First-principles data

According to DFT (PBEsol), CsAg2Cl3 [Cmcm] has a formation energy from the elements of -0.98 eV/atom.
According to PET-OMat-S+D3(BJ) (machine-learned potential), an ultrathin sheet of monoclinic Mo₃Se₄Te₄W [Cm, monoclinic] (1 layer) has a formation energy from the elements of -0.29 eV/atom.
According to r2SCAN+rVV10, tetragonal Fe₄GaTi₅ [P4/mmm, tetragonal] (remark: doubtful: it includes the strain energy of another functional's geometry) has a formation energy from the elements of -0.27 eV/atom.
According to BLYP, monoclinic SbSc₄Se₂Te [P2/m, monoclinic] (remark: doubtful: it includes the strain energy of another functional's geometry) has a formation energy from the elements of -1.29 eV/atom.
At the MACE-MPA-0 (machine-learned potential) level, tetragonal GeHgSb₂ [I-42d, tetragonal] shows a formation energy from the elements of 0.12 eV/atom.
According to TM, tetragonal Ca₂Ga₃Pd₄Si [P-4m2, tetragonal] has a formation energy from the elements of -0.67 eV/atom.
At the HSE06 hybrid DFT level, monoclinic CoSe₄Ti₂ [C2/m, monoclinic] (remark: doubtful: it includes the strain energy of another functional's geometry) shows a formation energy from the elements of -1.09 eV/atom.
According to TM, La3Tl4Sn2 [C2/m] has a formation energy from the elements of -0.53 eV/atom.
According to HSE06+D3(BJ), triclinic S₅Se₃ [P1, triclinic] (remark: doubtful: it includes the strain energy of another functional's geometry) has a formation energy from the elements of 0.00 eV/atom.
At the PBEsol+D3 level, monoclinic Hg₆Mg₂SSeTe₆ [Pm, monoclinic] (remark: doubtful: it includes the strain energy of another functional's geometry) shows a formation energy from the elements of -0.34 eV/atom.
At the PET-OMat-S (machine-learned potential) level, tetragonal Ga₂IrRuSr [I-4m2, tetragonal] shows a formation energy from the elements of -0.37 eV/atom.
According to DFT (PBEsol), monoclinic Ca₂N₂P₂SnZr [P2/m, monoclinic] has a formation energy from the elements of -0.66 eV/atom.